Calculated properties

Ge4SiC [I-4m2, #119], Ga_{Ge} center (next to 2 C and 2 Ge), 1 in 20 by r²SCAN -> DOS within ~0.4 eV of E_F 0.128 states/eV per atom
Ta6GaSb [Pm-3] by r²SCAN -> DOS within ~0.4 eV of E_F 0.921 states/eV per atom
SnGe4C [I-4m2, #119] by PBEsol -> DOS within ~0.4 eV of E_F 0.243 states/eV per atom
A15 V3Sn, As_{Sn} center, 1 in 8 by LDA -> DOS within ~0.4 eV of E_F 1.314 states/eV per atom
TaNi3 [Pm-3n], Ti substituting for Ta, 1 in 8 by PBEsol -> DOS within ~0.4 eV of E_F 0.896 states/eV per atom
TiIr4Zn2Ga [P4/mmm, #123] by LDA -> DOS within ~0.4 eV of E_F 0.213 states/eV per atom
TaWS3Te, freestanding sheet by mBEEF -> DOS within ~0.4 eV of E_F 0.482 states/eV per atom
rocksalt ZrC, Ir_{Zr} center, 1 in 16 by HSE06 -> DOS within ~0.4 eV of E_F 0.220 states/eV per atom
CoAuCu4Sn6 [P-3m1, #164] by r²SCAN -> DOS within ~0.4 eV of E_F 0.401 states/eV per atom, G_Hill 42.01 GPa, Young's modulus E in the Hill approximation 110.1 GPa, C11 140.2 GPa, C12 80.25 GPa, C13 69.53 GPa
Ta2Fe3Co [R-3m, #166] by HSE06 -> DOS within ~0.4 eV of E_F 0.585 states/eV per atom, spin polarization around the Fermi energy 51.65 %, maximum spin magnetic moment on a single atom 3.094 Bohr magnetons
Ta4MoSe10 [Cm, #8], V_{Se}⁰ center (site 1 of 10), 45-atom cell by rVV10 (remark: doubtful: it relaxed to a cell whose proportions differ from the given one's by over 8%) -> DOS within ~0.4 eV of E_F 0.504 states/eV per atom
FeAl3Si2 [I4cm, #108], V_{Al}⁰ center (9-fold site), 24-atom cell by r²SCAN -> DOS within ~0.4 eV of E_F 0.302 states/eV per atom
Sc2Hf3N4 [P-3m1], Bi substituting for Hf (3-fold site), 1 in 12 by LDA -> DOS within ~0.4 eV of E_F 0.290 states/eV per atom
IrCo4 [I4/mmm, #139], H_{i}⁰ center, 25-atom cell by PBEsol -> DOS within ~0.4 eV of E_F 1.275 states/eV per atom, spin polarization around the Fermi energy -28.49 %, total magnetic moment per cell 29.11 Bohr magnetons, maximum spin magnetic moment on a single atom 1.702 Bohr magnetons
HfTiP [P31m, #157], Zr_{Hf} center, 1 in 9 by v2-sregTM -> DOS within ~0.4 eV of E_F 0.817 states/eV per atom
La4Ru4AlGa [C2] by LDA -> DOS within ~0.4 eV of E_F 0.621 states/eV per atom